Computed values

bare Ru(0001), band of the symmetric C-H stretch of CH3 bonded to three Ru (3 modes per cell) at the reacting site after the step AlMe2* → AlMe* + Me* (earlier: AlMe3 monomer dissociates at its bond to Me), 1.0 nm² cell by rev-vdW-DF2 (remark: not checked against measurements; one Me had left the Al atom beforehand, which the equation doesn't show; the product may have lower forms) → surface-normal component of the infrared intensity per cell 1.4 km/mol
amorphous SiO2 with 4.1 OH per nm², band of the rock of CH3 bonded to C (mixed with the rock of CH3 bonded to N; C-C stretch of CH3 bonded to C; the highest in wavenumber of 3 such; 3 modes per cell) at the reacting site before the step O-H* + O-Hf(NEtMe)3* → (O)2Hf(NEtMe)2* + HNEtMe (earlier: Hf(NEtMe)4 binds at O-H and loses NEtMe as HNEtMe), 1.5 nm² cell by r2SCAN+rVV10 (remark: such values missed their lab check in r2SCAN+rVV10; one small patch, and a learned potential made the glass) → min. harmonic freq. in the band 1071 cm^-1, maximum harmonic wavenumber among the band's modes 1083 cm^-1
hydroxylated monoclinic HfO2(-111), with 2.3 terminal OH and 2.3 bridging OH per nm², Zr atom (in C4H13N2OZr; bonded to O and 2 N, and to 2 O of the surface) of the adsorbed product of the step O-Zr(NMe2)3* + H2O → O-Zr(NMe2)2(OH)* + HNMe2 (earlier: Zr(NMe2)4 binds at O-H and loses NMe2 as HNMe2), coverage 0.76 per nm² by PBEsol ΔSCF on r2SCAN+rVV10 geometries (remark: not checked against measurements; the product may have lower forms; less sure for a transition metal in a compound) → Zr 3d5/2 CLS relative to Zr bonded to 4 N in gaseous TDMAZ 0.95 eV
monoclinic ZrO2 (space group P21/c), Cl on O's site next to La on Zr's site, charge -1, spin 1/2, on the O site with 3 Zr at a mean 2.09 Å, about C1 symmetry, nucleus: O with 4 Zr at 2.11 to 2.38 Å, 2.13 Å from the atom with the most spin by PBEsol on HSE06 geometries (remark: the sign means little, as η is near 1) → ¹⁷O quadrupolar coupling constant C<sub>Q</sub> 0.43 MHz
HfZrO<sub>4</sub> (space group Pc), (Y<sub>Zr</sub>–V<sub>O</sub>) defect complex, polar orthorhombic phase, Hf and Zr in alternate (001) planes, charge 0, spin 1/2, on the O site with 1 Hf and 2 Zr at a mean 2.11 Å, about C1 symmetry, nucleus: Y with 7 O at 2.20 to 3.00 Å, part of the defect, 3.82 Å from the atom with the most spin by r2SCAN on HSE06 geometries → N↑ − N↓ in the atom's Voronoi cell 0.197 electrons
SiC (space group F-43m), tungsten on the silicon sublattice at the Si-core 90° Shockley partial dislocation, Burgers vector 1/6⟨112⟩, line along ⟨110⟩, glide plane (111), core structure: glide set, with the double-period reconstruction, one defect per 12.3 Å of line by HSE06 on r2SCAN geometries (remark: the same calculation in r2SCAN missed its lab check in Si) → E<sub>b</sub> to the dislocation (q = +1, E<sub>b</sub> > 0 attractive) 1.01 eV, E<sub>b</sub> to the dislocation (q = +2, E<sub>b</sub> > 0 attractive) 0.65 eV, E<sub>b</sub> to the dislocation (q = 0, E<sub>b</sub> > 0 attractive) 1.25 eV
a single Mg adatom at a B step (with a triangular microfacet) of Ag(111) by RPBE (remark: the same calculation in r2SCAN+rVV10 missed its lab check on metal adatoms) → adatom binding energy at the foot of the step, relative to the free atom (negative if bound) -1.512 eV
a-In-Ga-O (cation ratio In:Ga = 1:5), O atom (bonded to 1 In and 2 Ga; 3.32 Å from the defect) at interstitial H (charge +1; as a hydroxyl; nearest metals Ga at 2.5 Å, Ga at 2.6 Å, In at 2.7 Å, Ga at 3.2 Å and Ga at 3.4 Å) by LAK on r2SCAN geometries (remark: such values missed their lab check; a learned potential made the glass; includes a lasting rearrangement of the glass) → ¹⁷O quadrupolar coupling constant C_Q 4.36 MHz
a-Ga-Zn-O (cation ratio Ga:Zn = 1:1), O atom (bonded to 2 Ga and 1 Zn; 3.02 Å from the defect) at an O vacancy holding two H (charge +2; as one H on metal and a hydroxyl; the missing O was bonded to 2 Ga and 1 Zn; nearest metals Ga at 1.8 Å, Zn at 2.2 Å, Ga at 2.9 Å, Zn at 3.1 Å and Ga at 3.2 Å) by HSE06 on r2SCAN geometries (remark: such values missed their lab check; a learned potential made the glass) → ¹⁷O quadrupolar coupling constant C_Q 6.16 MHz
MoBr<sub>4</sub> adsorbed on the Mo(110) surface precovered with 10.7 × 10^14 NH/cm², 1.12 nm² cell by optB88-vdW//rev-vdW-DF2 (remark: the same calculation in rev-vdW-DF2 missed its lab check on clean surfaces; an adsorbed state may be short-lived; it may split as it lands; the clean surface was searched harder than the layer) → change in adsorption energy relative to the clean surface (positive = weaker binding) 3.15 eV
HCHO* dissociation to CH<sub>2</sub>* + O* on PF<sub>3</sub>/Rh(111) with 3.0 PF<sub>3</sub> species/nm², 1.01 nm² cell by harmonic transition-state theory on rev-vdW-DF2 (remark: this method missed its lab check on clean surfaces' barriers) → 200 °C forward rate constant, log10(k/s⁻¹) 2.3, 300 °C forward rate constant, log10(k/s⁻¹) 4.2, 400 °C forward rate constant, log10(k/s⁻¹) 5.6, 300 °C reverse rate constant per site at unit coverages, log10(k/s⁻¹) 1.1
(2×1)-reconstructed Si(001) with all other surface sites left bare, band of the Si-H stretch of SiH bonded to two Ge and Si (one mode per cell) at the reacting site after the step SiH2* → SiH* + H* (bridging neighbouring atoms of two dimers in one row (Ge and Ge)), 2.4 nm² cell by rev-vdW-DF2 (remark: not checked against measurements; the product may have lower forms) → surface-normal component of the infrared intensity per cell 2.0 km/mol
IrF<sub>6</sub>* on Ir(100) by rev-vdW-DF2 (remark: this method missed its lab check on binding energies) → adsorption free energy in the harmonic approximation at 200 °C and 10 Pa -1.16 eV, adsorption free energy in the harmonic approximation at 300 °C and 10 Pa -0.91 eV, adsorption free energy in the harmonic approximation at 400 °C and 10 Pa -0.67 eV
α-Al<sub>2</sub>O<sub>3</sub> (space group R-3c), (C<sub>Al</sub>–Mg<sub>Al</sub>) defect complex, charge +3, spin 3/2, about C1 symmetry, nucleus: Al with 6 O at 1.83 to 2.02 Å, 2.02 Å from the atom with the most spin by PBEsol on HSE06 geometries (remark: the ground state is unsure; the isotropic part lacks core polarization) → ²⁷Al isotropic hyperfine coupling constant -10.2 MHz, ²⁷Al anisotropic hyperfine constant b (A∥ = a + 2b) -0.10 MHz
amorphous Ga-Zn oxide (Ga:Zn = 1:2), O atom (bonded to 1 Ga and 2 Zn; 3.19 Å from the defect) at an O vacancy with one H 2.6 Å away (charge -1; as H on metal; the missing O was bonded to 4 Zn; the metals nearest to the vacant site are Zn at 1.5 Å, Zn at 1.6 Å, Zn at 1.8 Å, Zn at 2.1 Å and Zn at 3.5 Å) by LAK on r2SCAN geometries (remark: such values missed their lab check; a learned potential made the glass; metals trap two of the electrons, and in HSE06 such forms are almost never as stable as charge +1) → ¹⁷O quadrupolar coupling constant C_Q 4.84 MHz
ferroelectric Pca2_1 Hf<sub>0.5</sub>Zr<sub>0.5</sub>O<sub>2</sub>(001) film sandwiched between Mo(110) electrodes under short-circuit conditions, 8 cation planes thick, ordered alloy, bcc Mo strained to fit the film, abrupt single-domain model, polarization counted from cubic fluorite, with Sc in place of all the outermost cations and 1/2 O removed for each outermost cation at its top interface by LDA on r2SCAN+rVV10 geometries (remark: not checked against measurements; such voltages were far off in lab checks, mostly with the wrong sign) → V<sub>built</sub>-in (top-electrode minus bottom-electrode electron barrier, zero electric displacement) 0.20 V
interstitial Cl in loosely packed, low-density amorphous InGaZnO<sub>4</sub> (5.24 g/cm³), at a site where it rests at charge -1 as a chloride ion, with Cl bonded to Zn at 2.52 Å, In at 2.70 Å, In at 2.87 Å, Fermi level at the conduction band minimum, against ½Cl2 by HSE06 hybrid DFT (remark: a learned potential made the glass; not checked against measurements; one site in one model; includes a lasting rearrangement of the glass) → defect formation energy E^f[X^q] for q = -1 -1.44 eV
wurtzite GaN (space group P63mc), S on N's site next to a vacancy of Ga, charge -1, spin 1/2, about C1 symmetry, nucleus: Ga with 4 N at 1.93 to 1.95 Å, 1.93 Å from the atom with the most spin by PBEsol on HSE06 geometries → ⁶⁹Ga quadrupolar coupling constant C<sub>Q</sub> 10.6 MHz, N↑ − N↓ in the atom's Voronoi cell -0.002 electrons
W_3 on clean GaAs(110), lowest form found, including any reaction with the surface by r2SCAN+rVV10 (remark: this method missed its lab check; may include a change of the surface itself; an atom lies within the surface; it reacts with the surface, and a lower structure may well be missing) → E<sub>b</sub> = [n E<sub>adatom</sub>/slab − E<sub>cluster</sub>/slab − (n − 1) E<sub>slab</sub>]/n 0.90 eV
MoS<sub>2</sub> (space group P6<sub>3</sub>/mmc), 2H polytype, in shear on (10-10) along [-12-10], other stresses relaxed by optB88-vdW (remark: the same calculation in r2SCAN+rVV10 missed its lab check; in r2SCAN+rVV10 an instability sets in before the peak) → theoretical strength in shear τ<sub>th</sub> (first local maximum of the Cauchy stress) 10.1 GPa
Ta (space group Im-3m), diffusion of interstitial Fe by RPBE on r2SCAN geometries (remark: not checked against measurements) → solution energy at the highest saddle point, relative to bulk Fe 2.80 eV
atomic H coadsorbed with a pre-existing Cl adlayer (8.7 atoms nm⁻²) on Si-terminated NiSi<sub>2</sub>(111), 1.15 nm² cell by rev-vdW-DF2 (remark: the surface itself rearranges) → net atoms-in-molecules (AIM) charge of the adsorbate -0.51 e, change in work function due to adsorption -0.09 eV, highest unscaled harmonic adsorbate frequency ω<sub>max</sub> 1537 cm^-1
zircon-type ZrSiO<sub>4</sub>, (P<sub>Si</sub>–V<sub>Si</sub>) defect complex, in its lowest form at each charge by r2SCAN meta-GGA (remark: not checked against measurements) → relaxation volume in charge state 0 4.1 Å³
Ge-substituted ZnO (P63mc, Zn-site dopant fraction 2.78%, dopant concentration 1.2×10²¹ cm⁻³), periodic array of neutral dopants, at the undoped r2SCAN lattice, site symmetry 3m, no spin-orbit coupling by TASK on r2SCAN geometries (remark: the same calculation in HSE06 missed its lab check; another form is close in energy, and other methods may prefer it; the Fermi level is uncertain) → height of the Fermi level above the valence band top 3.427 eV, optical band gap widening 1.579 eV
interstitial O atom beneath the Pd(111) surface, the most weakly bound atom of an adsorbed layer of 5.0 O atoms/nm² (3 per cell), with the others left on the surface, most stable site up to 2.15 Å deep by r2SCAN+rVV10 on rescaled rev-vdW-DF2 geometries (remark: the same calculation in rev-vdW-DF2 missed its lab check on pure metals) → energy relative to the O adatom 0.99 eV
reaction Ru(Me-amd)2(CO)2* → Ru(CH3NC(CH3)NCH2)(Me-amd)(CO)2* + H* on Al-terminated RuAl(100) precovered with 2.5 CH3 per nm², 1.61 nm² cell, Me-amd: N,N'-dimethylacetamidinate by RPBE//rev-vdW-DF2 (remark: the barrier may be far too high, as the path may not begin at the reactant's lowest pose; any barrier to entering the layer is left out) → transition-state level on the energy profile, with the gas-phase reactant as zero 1.48 eV
amorphous indium gallium zinc oxide with an atomic ratio of In:Ga:Zn = 2:1:2, Ga atom (bonded to 4 O at 1.80 to 1.90 Å), defect-free, quenched sample 5 by LAK on r2SCAN geometries (remark: such values missed their lab check; a learned potential made the glass) → C_Q (e²qQ/h) of ⁷¹Ga -18.5 MHz
Ru diffusion along the Rh(111)/β-Si<sub>3</sub>N<sub>4</sub>(0001) coincidence interface, matched at 25:3 surface cells, rotated by 30°, Si3N4 strained by 2% and 2% by DFT (PBEsol) (remark: the same calculation in r2SCAN missed its lab check; an idealized interface) → excess energy of Ru on a substitutional site over the most favorable Ru configuration there 0.00 eV, energy difference between the substitutional Ru–vacancy pair on Rh sites and the most stable state of Ru there 0.75 eV, energy of interstitial or interstitialcy Ru above the most favourable Ru configuration there 1.47 eV